Computed values

[HSE06] Cd3Se2Br2 (Pmc21): calculated band gap = 2.17 eV
[r2SCAN] Li2Ge2S5 (Cmc21): density = 2.70 g/cm³, energy above competing phases = 7 meV/atom, cohesive energy = 3.67 eV/atom
[r2SCAN+rVV10] potassium hexafluoropalladate(IV) (P-3m1): density = 3.94 g/cm³, cohesive energy = 3.66 eV/atom
[PBEsol] purple plague (AuAl2) (Fm-3m): net moment = 0.00 μB/atom
[r2SCAN] PrYCl6 (P-6) (remark: without LO-TO splitting): top optical phonon = 265 cm-1
[r2SCAN+rVV10] Li4SrN2 (I41/amd): holes' distance to the next band at their edge = 0.20 eV, electrons' least distance to the next band, among the states near their edge = 1.25 eV, holes' least distance to the next band, among the states near their edge = 0.07 eV, mean mass of the heavier carrier = 4.69 mₑ, contrast between the electrons' and the holes' directions = 13.3
[r2SCAN] CuInTe2 (I-42d): density-of-states mass of the electrons = 0.06 mₑ, electron mass in the lightest direction = 0.066 mₑ, electron mass in the heaviest direction = 0.074 mₑ, electrons' distance to the next band at their edge = 1.08 eV, density-of-states mass of the holes = 1.518 mₑ, hole mass in the lightest direction = 0.516 mₑ; vs lab value: electron mass = 0.155 m_e (density-of-states, donor degeneracy factor 1/2 assumed, carrier concentration vs temperature), hole mass = 0.158 m_e (chalcopyrite, split-off, optical)
[r2SCAN] AgLaTe2 (P-421m) (remark: without LO-TO splitting): top optical phonon = 145 cm-1
[r2SCAN+rVV10 with independent particles and HSE06's gap] gallium selenide (P-3m1): electronic permittivity by independent particles = 7.18, spread of the onset of absorption between polarisations = 1.27 eV, limiting solar efficiency of a film 500 nm thick = 20.8 %, absorption coefficient at 589 nm = 1.23 per μm; vs lab value: GaSe (phase not stated): electronic permittivity = 7.443 (high frequency)
[HSE06] Rb2TlH3S3 (Cm): calculated band gap = 2.57 eV
[r2SCAN] PbMg2SnO6 (R3): mean electron mass = 0.33 m_e
[r2SCAN] shandite-type Ni3Tl2S2: calculated band gap = 0.00 eV